First-principles data

Mg₃BeH₄F₄ in C2 | DFT (PBEsol) (remark: doubtful: the cell and its end members may not have kept one structure) | excess enthalpy over a mechanical mixture of I212121 BeHF and I212121 MgHF 1.183 meV per atom